Computed values

[PBE] BaCdOSe (space group Pm, monoclinic): ΔHf = -1.53 eV atom⁻¹
[PBE] Al2PbGeI2, sheet: ΔHf = -0.13 eV atom⁻¹
[PBE] BaCaZr2O6 (space group Cmcm, orthorhombic): ΔHf = -3.28 eV atom⁻¹
[WC] Pb3Ti2SnO9 (space group P4/mmm, tetragonal) (remark: doubtful: it includes the strain energy of another functional's geometry): ΔHf = -2.03 eV atom⁻¹
[PW91] PbGe2C (space group P-6m2, hexagonal): ΔHf = 0.68 eV atom⁻¹
[PBEsol] LiSbS2 (space group P-3m1, trigonal): ΔHf = -0.67 eV atom⁻¹
[PBE] HfCo3P2 (space group P6/mmm, hexagonal): ΔHf = -0.69 eV atom⁻¹
[PBEsol] Ge3TiO8 (space group C2/m, monoclinic) (remark: doubtful: it includes the strain energy of another functional's geometry): ΔHf = -2.07 eV atom⁻¹